First-principles data

Formula  Symmetry  System  Theory  Remark  Result
gaseous TaOF2  -  name: difluorooxotantalum  ωB97M-V//ωB97X-D3(BJ)  -  Ta 5d share of the orbital emptied by vertical ionization 58 %; Ta 6s share of the orbital emptied by vertical ionization 37 %; root-mean-square radius of the orbital emptied by vertical ionization 1.5 Å
gaseous HfCl4  -  name: hafnium tetrachloride  ωB97M-V//ωB97X-D3(BJ)  -  change in the cation's energy on relaxing from the neutral's geometry -0.60 eV; change in the anion's energy on relaxing from the neutral's geometry -0.65 eV
amorphous oxide of In and Zn in the atomic ratio 1:1  -  Zn atom (neighbours O at 1.96, 1.97, 2.03, 2.09 and 2.35 Å; nearest metal Zn at 2.95 Å; 2.41 Å from the defect) at interstitial H (charge +1; as a hydroxyl; nearest metals Zn at 2.2 Å, Zn at 2.4 Å, Zn at 2.5 Å, In at 2.6 Å and In at 2.7 Å)  DFT (r2SCAN)  not checked against measurements; a learned potential made the glass; includes a lasting rearrangement of the glass; without the cell's charged background, about 0.2 eV higher per unit of positive charge; with the core hole its sign may differ  initial-state Zn 1s binding-energy shift (relative to its element's mean in the defect-free film) -0.32 eV; initial-state Zn 1s binding-energy shift (relative to the same atom without the defect) -0.34 eV
reaction HCl + InCl2(PH2)(H2O) → PH3 + InCl3(H2O) in aqueous solution  -  un-ionized molecules at 1 M in pure water, without explicit solvation  DLPNO-CCSD(T)/CBS//B3LYP-D4 plus ωB97M-V/SMD solvation  checked against only a few measurements  Gibbs energy of reaction at 25 °C -51.1 kJ/mol
gas-phase dissociative electron attachment e⁻ + GeMe3(NHMe) → GeMe3 + NHMe⁻  -  -  B2GP-PLYP-D3(BJ)//ωB97X-D3(BJ)  not checked against measurements  thermochemical threshold energy at 0 K 3.15 eV
HfO2  Pca21  Mg on Hf's site next to a vacancy of O, in its lowest form at each charge  DD-r2SCAN  not checked against measurements  relaxation volume (charge -2, Fermi level at the valence band top) -0.7 Å³; relaxation volume (charge -2, Fermi level at the conduction band bottom) -4.3 Å³; slope of the formation energy with tensile biaxial strain in the (001) plane (charge -2, Fermi level at the valence band top) 9 meV/%; slope of the formation energy with tensile strain under uniaxial stress along [100] (charge -2, Fermi level at the valence band top) 40 meV/%
asymmetric 48.9° grain boundary (1 -4 0)/(-10 -2 7) (Σ51) in CsCl-type RuAl  -  -  DFT (r2SCAN)  not checked against measurements  grain boundary energy 1.8 J/m²
amorphous In-Ga-Zn-O (In:Ga:Zn = 1:1:4)  -  H atom (neighbours Ga at 1.68 Å (which has 3 O), Zn at 1.73 Å (3 O); nearest O at 2.79 and 2.85 Å) at an O vacancy holding one H (charge +1; as H on metal; the missing O was bonded to 1 Ga and 2 Zn; nearest metals Ga at 1.7 Å, Zn at 1.9 Å, Zn at 2.9 Å, Ga at 3.4 Å and Zn at 3.4 Å)  HSE06 on r2SCAN geometries  such values missed their lab check, which had only other elements; a learned potential made the glass  quadrupole coupling C_Q of ²H 0.066 MHz; field-gradient asymmetry η 0.36
amorphous In-Ga-Zn-O (In:Ga:Zn = 3:1:2)  -  O atom (bonded to 3 In and 1 Ga; 3.32 Å from the defect) at interstitial H (charge +1; as a hydroxyl; nearest metals In at 2.6 Å, In at 2.6 Å, In at 2.7 Å, Ga at 2.8 Å and Ga at 2.9 Å)  LAK on r2SCAN geometries  such values missed their lab check; a learned potential made the glass  quadrupole coupling C_Q of ¹⁷O 2.48 MHz
CO/Ni(111) adsorption system  -  -  detailed balance with unit sticking on RPBE//rev-vdW-DF2  the same calculation in rev-vdW-DF2 missed its lab check on binding energies  log10 of the desorption rate constant in s⁻¹ (200 °C) 1.0; log10 of the desorption rate constant in s⁻¹ (300 °C) 3.6; log10 of the desorption rate constant in s⁻¹ (400 °C) 5.4
gas-phase dissociative ionization e⁻ + MeNO2 → CH2NO2⁺ (rearranged) + H + 2 e⁻  -  parent molecule: nitromethane  r2SCAN-D4//ωB97X-D3(BJ)  -  thermochemical threshold energy at 0 K 13.43 eV
bare (0001)-oriented cobalt surface  -  surface Co atom (bonded to 9 Co, and to Mg of the adsorbate; level with the adsorbate-free surface's top heavy atom; one of 3 alike) beside reacted MgCp2 (split into C5H5Mg (on Co) and C5H5 (on Co)), at a coverage of 1.19/nm²  r2SCAN+rVV10  other products may be lower  shortest bond length Co-Co 2.38 Å; longest bond length Co-Co 2.47 Å; bond length Co-Mg (to the adsorbate) 2.65 Å
the gas-phase dissociative electron attachment e⁻ + TaO(OH)3 → Ta(OH)3⁻ + O  -  -  PBE0-D3(BJ)//ωB97X-D3(BJ)  not checked against measurements  thermochemical threshold energy at 0 K 7.99 eV
the gas-phase ligand exchange NbCl5 + SiH2I2 → NbCl4I + SiH2ClI  -  -  PBE0-D3(BJ)//ωB97X-D3(BJ)  not checked against measurements  reaction enthalpy at 298 K -5.7 kJ/mol
aqueous cleavage of the Si-N bond of Si(SiH3)(NH2)2-NHSiH3 (a cluster model of silicon-rich nitride) by HF  -  3 additional explicit water molecules, 1 M etchant, associative mechanism  ωB97M-V/SMD//B3LYP-D4  this method missed its lab check  Gibbs energy of the fifth transition state relative to the separated reactants (H transfer, 25 °C) -9.1 kJ/mol; Gibbs energy of the fifth intermediate relative to the separated reactants (adduct, 25 °C) -19.6 kJ/mol; Gibbs energy of the product complex relative to the separated reactants (25 °C) -72.1 kJ/mol
alpha-germanium  -  complex of O in an interstitial position and a Ge vacancy (O_i–V_Ge), at the measured lattice, charge -1, spin 1/2, about Cs symmetry, nucleus: Ge with 4 Ge at 2.45 to 2.49 Å, 4.3 Å from the atom with the most spin  r2SCAN on HSE06 geometries  probably depends on the cell's size; sensitive to the k-mesh; the isotropic part lacks core polarization  isotropic ⁷³Ge hyperfine coupling a -17.5 MHz; axial ⁷³Ge hyperfine coupling b (A∥ = a + 2b) -1.79 MHz